{"compound": "Ba₄As", "space_group": "Pm3̄m, No. 221", "system": "Ge_As center, doped with 12.5% germanium", "method": "r²SCAN", "remark": "doubtful: differences from other cells or methods may come from unequal k-meshes, smearings or other settings", "lattice constant a [Å]": 6.567, "change in volume per atom [%]": 0.141}
{"compound": "In₃GaSe₂S₂", "space_group": "P3m1, No. 156", "system": "Sn_In center (site 4 of 6), 1/18 substitution", "method": "r2SCAN+D3(BJ)", "lattice constant a [Å]": 3.883, "lattice constant c [Å]": 32.92, "mean distance from the doped site to its 4 nearest neighbours [Å]": 2.682, "change in volume per atom [%]": 0.575}